(111) cleavage through a layer of substitutional Os on Cu sites in cubic copper (Cu) [Fm3̄m] (Γ_Os = 4.52 nm⁻² (1 per 4 primitive 2D cells), cell charge q = 0, cleaved between atomic planes spaced by 2.06 Å) was studied in r2SCAN meta-GGA (remark: this method missed its lab check), where its relaxed ΔW_sep per Os atom (bulk-to-surface E_seg, negative if embrittling) equals 0.50 eV and its relative shift of the relaxed separation work from the pure-crystal value equals 11.5 %.